Compound  Space group  Theory  Remark  Total energy with respect to the P6222 structure [meV per atom]
hexagonal tantalum disilicide  -  PW91  doubtful: it includes the strain energy of another functional's geometry  -0.04
cubic tungsten disilicide (WSi2)  Fm-3m  r2SCAN  doubtful: it includes the strain energy of another functional's geometry  834.0